formula, space group, method, states at the Fermi level per eV per atom of its element (Co 3d), states at the Fermi level per eV per atom of its element (B 2p)
orthorhombic cobalt monoboride, "Cmcm, #63", r2SCAN, 0.50, 0.069